Computed values

Crystal, Space group, Functional, Atomic volume [Å³/atom]
Nb4V2Ge3C3, C2/c, DFT-r2SCAN, 13.5
MgIrTlH6, P312, DFT-r2SCAN, 12.6
CrFe2AlB4, Pmmm, DFT-r2SCAN, 8.5
cubic plutonium dihydride, Fm-3m, DFT-r2SCAN, 12.6
SrSc2S3, P-3m1, DFT-r2SCAN, 20.4
cubic F12KNa4Pd3, Im-3, DFT-r2SCAN, 13.7
NiMnTe, F-43m, DFT-r2SCAN, 17.9
rhombohedral C2Y3, R-3c, DFT-r2SCAN, 19.7
monoclinic Ag2Ca5, C2/c, DFT-r2SCAN, 33.3
orthorhombic Au5Pd4, Immm, DFT-r2SCAN, 16.3
Ca6AuSb2, P-62m, r2SCAN+rVV10, 30.0
rhombohedral Cl12MnY7, R-3, r2SCAN+rVV10, 27.5
HfTiRh, I4mm, DFT-r2SCAN, 16.9
ZrFe4B4, P42/nmc, DFT-r2SCAN, 9.3
tetragonal CrRu2Zn, P4/mmm, DFT-r2SCAN, 13.1
tetragonal AuCa2Si3Zn4, P-4m2, DFT-r2SCAN, 18.1
PbSe2, Pnnm, r2SCAN+rVV10, 31.2
tetragonal barium tantalum oxynitride, P4mm, DFT-r2SCAN, 14.3
Li4(O2)3, Cc, DFT-r2SCAN, 9.2
monoclinic Al2Ti5, C2/m, DFT-r2SCAN, 16.7
monoclinic Ca3Cu3Ge, C2/m, DFT-r2SCAN, 21.8
Au4GeBi5, C2/m, r2SCAN+rVV10, 25.5
tetragonal Au2BaMg2, I4/mmm, DFT-r2SCAN, 25.2
tetragonal AgCu5, P4/mmm, DFT-r2SCAN, 12.4